| Crystal | Symmetry | Case | lab value | Functional | Remark | me* [m_e] |
|---|---|---|---|---|---|---|
| Ga₆Al₂Se₅S₃ | P3m1 | -1.5% biaxial strain in the (0001) plane | - | HSE06+D3 | - | 0.72 |
| Sr₂GeO₂S₂ | C2/m | - | - | LDA | doubtful | 0.31 |
| R-niobium pentoxide | C2/m | +2.4% uniaxial strain along [001], other dimensions held | unstrained Nb2O5 (phase not stated): electron mass = 3 m_e (density-of-states) | PBEsol | - | 0.71 |
| Ga2Te5 | I4/m | +1% uniaxial strain along [100] | - | MS-PBEl | doubtful | 0.20 |